DFT results

formula; functional; remark; stacking fault energy [J/m²]
superlattice intrinsic stacking fault on (1 1 1) with displacement vector 1/3[-1 -1 2] in L12 Al3Lu; GGA-PBEsol; not checked against measurements; 0.171